Computed values

r²SCAN predicts that La2Co2Cu (Immm, No. 71) has a stiffness coefficient c44 of 12.5 GPa, a stiffness coefficient c55 of 11.0 GPa and a stiffness coefficient c66 of 27.2 GPa.
r²SCAN predicts that EuZn (Pm-3m, No. 221) has a stiffness coefficient c11 of 61.6 GPa, a stiffness coefficient c12 of 25.1 GPa and a stiffness coefficient c44 of 34.3 GPa.